Calculated properties

Q: What does r2SCAN+rVV10 give for the etch step (*N)SiF3 + HF(g) + HF(g) → *NH + HF(g) + SiF4(g) (HF breaking the last Si-N back bond, with a second HF as the proton's relay; once the site has reacted with 2 HF; the site also has a dative bond to *NH2) on (10-10) surface of β-Si₃N₄ terminated by NH₂ (4.5 nm⁻²) and NH (4.5 nm⁻²) (1.32 nm² cell) (remark: not checked against measurements)?
A: The reaction energy (from the separated reactants to the separated products) is -0.42 eV.